* Cl substituting for Co at the coincidence interface of B20 CoSi(001) with N-terminated TiN(111), one solute atom per 1.15 nm², matched at 6:15 surface cells, rotated by 0°, TiN strained by 1.5% and -2.4%: DFT-r2SCAN (remark: not checked against measurements; an idealized interface, with no sites tried inside the TiN; may not be fully relaxed; the host has moments that may be an artifact; the interface was relaxed in a higher electronic state) free-surface segregation energy from a substitutional site in bulk CoSi (negative if bound) (solute on the CoSi fracture surface) -7.89 eV
* Cl substituting for Co at the coincidence interface of B20 CoSi(001) with Ta-terminated WC-type TaN(0001), areal solute density 1/1.54 nm⁻², commensurate 8:21 surface cells, θ = 0°, ε(TaN) = -0.5%, -1.5%: DFT-r2SCAN (remark: not checked against measurements; an idealized interface, with no sites tried inside the TaN; the host has moments that may be an artifact; the interface was relaxed in a higher electronic state; the conductor would break within itself first) free-surface segregation energy from a substitutional site in bulk CoSi (negative if bound) (solute on the CoSi fracture surface) -7.96 eV